DFT results

magnesium titanium carbide MgTi3C2 (P63/mmc) by r²SCAN => formation energy -0.72 eV per atom